Simulation summary

With transition-state theory on r²SCAN+rVV10, we obtain for one N2 molecule in amorphous InGaZnO4 (at one cell's bottleneck, in a ring of 4 In, 2 Zn and 6 O atoms, centred 1.84 Å from the nearest atom of the undisturbed glass, closest contact N to Zn 2.06 Å) (remark: not checked against measurements; a learned potential made the glass; bonds of the glass change; a lower path may be missing; uncertain by an order of magnitude or more; a real film may be far more permeable) a cell-specific log10 permeability (mol/(m s Pa), dilute gas, T = 25 °C) of -80.4, a cell-specific log10 permeability (mol/(m s Pa), dilute gas, T = 200 °C) of -56.5 and a cell-specific log10 permeability (mol/(m s Pa), dilute gas, T = 400 °C) of -44.3.
With r²SCAN+rVV10, we obtain for a loss peak (mostly the Si-O stretch of O bonded to Ge and Si; the lower in wavenumber of 2 such) in the infrared difference spectrum (after less before, reacting groups only, field normal to the surface, 20 cm-1 line width) of the step Ge-O-H* + HfCl4 → Ge-O-HfCl3* + HCl (earlier: GeCl4 binds at O-H and loses Cl as HCl, then H2O replaces the grafted group's Cl with OH, releasing HCl (three times)) on α-cristobalite SiO2(101) with 4.9 single silanols per nm² (1.6 nm² cell) (remark: such values missed their lab check in r2SCAN+rVV10; the product may have lower forms) a vibrational frequency in the harmonic approximation of 1108 1/cm.
With LAK on r²SCAN geometries, we obtain for a Ga atom (neighbours O at 1.82, 1.87 and 1.92 Å; H at 1.54 Å; nearest metal Zn at 2.96 Å; 1.54 Å from the defect) at an O vacancy holding one H (charge -1; as H on metal; the missing O was bonded to 2 Ga and 1 Zn; nearest metals Zn at 1.7 Å, Ga at 1.7 Å, Ga at 2.1 Å, Zn at 3.4 Å and Ga at 3.5 Å) in amorphous Ga-Zn oxide (Ga:Zn = 1:1) (remark: such values missed their lab check; a learned potential made the glass; metals trap two of the electrons) a C_Q(⁷¹Ga) of -30.0 MHz and a quadrupolar asymmetry parameter η_Q of 0.28.
With RPBE//rev-vdW-DF2, we obtain for HCOOH on Rh(111) with 2.5 Me-amd nm⁻² preadsorbed (1.57 nm² cell, Me-amd: N,N'-dimethylacetamidinate) (remark: the same calculation in rev-vdW-DF2 missed its lab check on clean surfaces) an energy of adsorption (negative = exothermic) of -0.19 eV.
With r²SCAN ΔSCF on r²SCAN+rVV10 geometries, we obtain for a surface Cu atom (bonded to 8 Cu, and to Xe of the adsorbate; level with the adsorbate-free surface's top heavy atom) beside reacted XeF2 (split into Xe (on Cu) and 2 × F (on Cu)) on bare Cu(100) slab (coverage 0.99 per nm²) (remark: its lab check passed, but had no case like this; other products may be lower) a binding energy of the Cu 2p3/2 photoemission line (zero at the Fermi level, calibrated using one measured line) of 932.52 eV, a copper 2p3/2 core-electron binding energy shift (ΔCEBE) from the same level in the substrate of -0.28 eV, a Cu 2p3/2 core-level shift excluding final-state screening, relative to the same line of the substrate of -0.63 eV and a Cu 2p3/2 XPS shift due to final-state effects, measured from the substrate's own peak of 0.35 eV.
With r2SCAN meta-GGA, we obtain for an H atom (neighbours Ga at 1.58 Å (which has 3 O); nearest O at 2.70 and 2.71 Å) at an O vacancy holding one H (charge 0; as H on metal; the missing O was bonded to 2 Ga and 1 Zn; nearest metals Ga at 1.7 Å, Ga at 2.0 Å, Zn at 2.1 Å, Zn at 2.5 Å and Zn at 3.4 Å) in amorphous gallium-zinc oxide (1:2 Ga:Zn) (remark: a learned potential made the glass; this form is never the stable one in HSE06) a N_s↑ − N_s↓ in the atom's PAW sphere of 0.020 electrons.
Calculations on Sc migration by the vacancy mechanism in Ni2Al3 in P-3m1 (on Al's site, paired with a vacancy of Al) with RPBE on r²SCAN geometries (remark: not checked against measurements; the host rearranges differently round the pair and the lone vacancy; in the lowest pair an atom of Ni has filled the Al vacancy and left its own site empty) yield a solute–vacancy binding enthalpy at 0 K (positive when the pair is bound) of 0.67 eV.
Calculations on the product complex of the gas-phase protolysis NiCp(NO) + HI → NiI(NO) + CpH (singlet) with ωB97M-V//ωB97X-D3(BJ) (remark: not checked against measurements; spin-contaminated) yield a 298 K enthalpy referenced to the isolated reactants of -37.1 kJ mol⁻¹.
Calculations on the Ru-doped Σ3 (111)[1-10] coherent twin grain boundary of fcc Ir (substituting for Ir, 3.12 solute atoms per nm²) with r2SCAN meta-GGA (remark: the solute's site lies off the boundary plane) yield a closest Ru-Ir approach of 2.71 Å, a Bader charge of the Ru solute of 0.35 e and a grain boundary expansion relative to the clean boundary, measured along the boundary normal of -0.02 Å.
Calculations on Li on Y's site in YAG (Y3Al5O12) in Ia-3d with r2SCAN meta-GGA yield a number of singly occupied orbitals in the -1 charge state of 1 and a number of singly occupied orbitals in the -2 charge state of 0.0.
With HSE06 hybrid DFT, we obtain for near-interface C_O plus H in an a-Al2O3/a-InGaZn4O7 stack (1.9 Å into the amorphous InGaZn4O7 from interface 1) (remark: one site in one model; includes a wider rearrangement of the stack; an unsure charge correction; the passivant doesn't stay bonded at the defect; not checked against measurements) an energy change on passivation, atoms exchanged with H2 molecules, Fermi level at midgap of amorphous InGaZn4O7 (negative if exothermic) of -1.39 eV.
Calculations on S on N's site next to a vacancy of Ga in wurtzite GaN in P63mc (charge -1, spin 1/2, about C1 symmetry, nucleus: Ga with 4 N at 1.94 to 1.95 Å, 4.73 Å from the atom with the most spin) with r²SCAN on HSE06 geometries (remark: the isotropic part lacks core polarization; in a test radical the isotropic part was over 25% off the all-electron value) yield a Fermi contact term for ⁶⁹Ga of 5.30 MHz and a Ga-69 dipolar hyperfine constant A_dip (A∥ = A_iso + 2A_dip) of 2.20 MHz.
With HSE06-D3(BJ)//r²SCAN+rVV10, we obtain for the etch step *TiBr3 + HBr(g) → *TiBr3-Br + H (on 1 O), where Br is shared with Ti (HBr splitting its H-Br bond; once the site has reacted with 3 HBr) on bare anatase TiO2(001) (1.28 nm² cell) (remark: not checked against measurements; a higher saddle may lie on the way; the saddle covers only a later part of the step; the surface is metastable, as it has a lower form) an activation barrier from an intermediate of 1.24 eV and an E_TS − E_separated reactants of -0.05 eV.
Calculations on the first saddle point for aqueous H2O2 cleaving the Y-O bond of YF2(H2O)-OY(OH)2(H2O) (cluster model for Y2O3), with the O-O bond of H2O2 unbroken (3 further explicit waters, etchant at 1 mol/L, a path on which the metal first binds the new group; at this point: Y-O forms) with B3LYP-D4/C-PCM yield a distance between the central Y and the leaving O of 2.261 Å, an absolute value of the imaginary frequency of 99 1/cm, a forming Y–O bond distance of 2.992 Å and an angle between the forming bond and the leaving-group bond of 71 °.
Calculations on carbon ingress at the Si/Ti-terminated (210) face of TiSi (axes b < c < a, 1.0 C atoms/nm², from its most stable site up to 2.15 Å deep to that 2.15 to 4.3 Å deep) with rev-vdW-DF2 + harmonic transition-state theory (remark: not checked against measurements; a host atom moved far off its site) yield a log₁₀[k(200 °C)/s⁻¹] of -7.5, a log₁₀[k(300 °C)/s⁻¹] of -4.0 and a log₁₀[k(400 °C)/s⁻¹] of -1.5.
With r2SCAN meta-GGA, we obtain for one N atom captured by the W monovacancy in WSi2 in I4/mmm (N next to 4 Si, including the vacancy's formation, N taken from NH3 with release of H2, removed W referred to the pure element) (remark: not checked against measurements; vacancy energies converge slowly with the cell's size in this crystal) a dissolution energy neglecting zero-point vibrations of 4.76 eV and a heat of solution with zero-point correction of 4.35 eV.